Simulation summary

- trigonal Hf4Bi2SbP (P-3m1, no. 164), Zr substituting for Hf (3-fold site), 6.25% Zr doping: DFT-PBEsol mean density of states in a window of roughly ±0.4 eV centred on EF 0.308 states/eV per atom
- tetragonal intermetallic La2Y6Ag3Au (I4mm, no. 107): DFT-r2SCAN mean density of states in a window of roughly ±0.4 eV centred on EF 1.016 states/eV per atom, highest Γ-point phonon frequency of the simulation cell 149.8 cm⁻¹, E_mix (ref. LaY3Ag2 and LaY3Au2, both P4/mmm) -1.873 meV/atom
- orthorhombic Ba2Cu2PSb (Amm2, no. 38): DFT-r2SCAN mean density of states in a window of roughly ±0.4 eV centred on EF 0.246 states/eV per atom
- YHfSb (P4/nmm): DFT-PBEsol mean density of states in a window of roughly ±0.4 eV centred on EF 0.767 states/eV per atom
- ScPd14Zn (P4/mmm), Au substituting for Pd (site 2 of 5), 3.57% Au: r²SCAN+SOC mean density of states in a window of roughly ±0.4 eV centred on EF 0.981 states/eV per atom
- monoclinic Hf5TiN5 (hafnium titanium nitride) (C2/m, no. 12), neutral missing N atom (site 1 of 3), periodic cell with 33 atoms: BEEF-vdW mean density of states in a window of roughly ±0.4 eV centred on EF 0.432 states/eV per atom
- triclinic intermetallic Fe4Pt4Ni5 (P-1, no. 2), Ga substituting for Ni (next to 4 Fe and 8 Ni), on 1 of 10 sublattice sites: DFT-r2SCAN mean density of states in a window of roughly ±0.4 eV centred on EF 0.679 states/eV per atom, spin polarization P close to the Fermi level -58.18 %, net spin magnetisation per cell 33.26 μB, largest atomic spin magnetic moment 3.197 μB
- hexagonal Hf4C3S (P63/mmc, no. 194), neutral missing C atom (site 1 of 2), periodic cell with 48 atoms: r²SCAN+SOC mean density of states in a window of roughly ±0.4 eV centred on EF 0.265 states/eV per atom
- trigonal TiVPt3Si5 (titanium vanadium platinum silicide) (P3m1, no. 156): OFR2 mean density of states in a window of roughly ±0.4 eV centred on EF 0.568 states/eV per atom
- orthorhombic MgCu2O3 (magnesium copper oxide) (Pmmn, no. 59), P substituting for Mg, on 1 of 8 sublattice sites: r²SCAN+D3(BJ)-ATM mean density of states in a window of roughly ±0.4 eV centred on EF 0.428 states/eV per atom
- cubic Mn3Fe8Si5 (manganese iron silicide) (Pm-3m, no. 221): vdW-DF-C09 mean density of states in a window of roughly ±0.4 eV centred on EF 0.679 states/eV per atom, spin polarization P close to the Fermi level 79.78 %, largest atomic spin magnetic moment 2.348 μB
- hexagonal intermetallic Ba4PdCuZn2 (P-6m2, no. 187): HISS mean density of states in a window of roughly ±0.4 eV centred on EF 0.734 states/eV per atom